DFT results

Calculations on an O atom (neighbours Ga at 1.86 Å (which has 4 O), Zn at 1.93 Å (4 O), In at 2.13 Å (3 O); 2.64 Å from the defect) at an O vacancy (charge 0; the missing O was bonded to 1 In and 2 Zn; nearest metals Zn at 1.6 Å, Zn at 1.7 Å, In at 1.8 Å, Zn at 2.8 Å and In at 3.0 Å) in amorphous multicomponent oxide with In, Ga and Zn cations in a mole ratio of 1:1:4 with r2SCAN (remark: not checked against measurements; a learned potential made the glass; with the core hole its sign may differ) yield an initial-state O 1s binding-energy shift (relative to its element's mean in the defect-free film) of -0.34 eV and an initial-state O 1s binding-energy shift (relative to the same atom without the defect) of -0.80 eV.

Calculations on an O atom (bonded to 2 Ga and 1 Zn; 2.66 Å from the defect) at an O vacancy holding one H (charge -1; as H on metal; the missing O was bonded to 1 In and 2 Ga; nearest metals Ga at 1.9 Å, Ga at 1.9 Å, Zn at 3.0 Å, Ga at 3.1 Å and Ga at 3.2 Å) in amorphous multicomponent oxide with In, Ga and Zn cations in a mole ratio of 1:2:1 with r2SCAN (remark: not checked against measurements; a learned potential made the glass; it may ionize in a larger cell; metals trap two of the electrons, and in HSE06 such forms are almost never as stable as charge +1; includes a lasting rearrangement of the glass; without the cell's charged background, about 0.2 eV higher per unit of positive charge; with the core hole its sign may differ) yield an initial-state O 1s binding-energy shift (relative to its element's mean in the defect-free film) of 0.06 eV and an initial-state O 1s binding-energy shift (relative to the same atom without the defect) of 0.10 eV.

Calculations on an O atom (bonded to 2 In and 1 Ga; 3.31 Å from the defect) at an O vacancy with one H 3.4 Å away (charge -1; as H on metal; the missing O was bonded to 3 In and 1 Ga; the metals nearest to the vacant site are In at 1.5 Å, In at 2.0 Å, Ga at 2.2 Å, In at 3.3 Å and Ga at 3.6 Å) in amorphous InGaO_x (In/Ga = 1/1) with r2SCAN (remark: not checked against measurements; a learned potential made the glass; metals trap two of the electrons, and in HSE06 such forms are almost never as stable as charge +1; without the cell's charged background, about 0.2 eV higher per unit of positive charge; with the core hole its sign may differ) yield an initial-state O 1s binding-energy shift (relative to its element's mean in the defect-free film) of -0.44 eV and an initial-state O 1s binding-energy shift (relative to the same atom without the defect) of -0.24 eV.

With r2SCAN, we obtain for an O atom (bonded to 3 In and 1 Zn; 2.89 Å from the defect) at an O vacancy holding two H (charge 0; as two H on metals; the missing O was bonded to 3 In; nearest metals In at 2.1 Å, In at 2.2 Å, In at 2.2 Å, In at 3.0 Å and In at 3.4 Å) in amorphous In-Ga-Zn oxide (In:Ga:Zn = 4:1:1) (remark: not checked against measurements; a learned potential made the glass; with the core hole its sign may differ) an initial-state O 1s binding-energy shift (relative to its element's mean in the defect-free film) of 0.28 eV and an initial-state O 1s binding-energy shift (relative to the same atom without the defect) of -0.01 eV.